Computed values

With r2SCAN meta-GGA, we obtain for Nb2Ge (Pnma) a V_zz(Ge) of -4.95 ×10²¹ V/m², a germanium electric field gradient (EFG) asymmetry parameter of 0.41, a magnitude of e²qQ/h at the Ge site of 23.5 MHz and a highest NQR transition frequency for Ge of 3.86 MHz.

With r2SCAN meta-GGA, we obtain for Ca2Zn5Ge3 (#72) an average QTAIM atomic volume of Ca of 14.2 Å3, an average QTAIM atomic volume of Zn of 17.0 Å3 and an average QTAIM atomic volume of Ge of 24.3 Å3.